Hf₃ReOs₂N in Fd3̄m | r²SCAN | formation energy per atom -0.93 eV per atom
tetragonal BaCN₂ | r²SCAN | hole self-trapping energy 0.26 eV | hole polaron level depth (ε_pol − E_VBM) 0.86 eV
Ge4TeSe3 in P3m1 | HSE | calculated band gap Eg 0.28 eV
Ru₃O₃F₈ in P4/mcc | HSE | calculated Eg (direct) 2.01 eV
Ga₇P₇H₃Cl₃ in Pmn2₁ | r²SCAN+rVV10 | theoretical density 3.43 g/cc | energy above the convex hull of competing phases 15 meV atom⁻¹ | cohesive energy of the solid 3.45 eV per atom
Ru₈CuAl in P2/m | r²SCAN | B0 278 GPa
GaVO₄ (101̄1) surface in P3₁21 | r²SCAN+U | surface energy per unit area 0.83 J/m²
RhBO₃ in R3̄c | r²SCAN | theoretical density 5.96 g/cc | energy above the convex hull of competing phases -39 meV atom⁻¹ | cohesive energy of the solid 5.79 eV per atom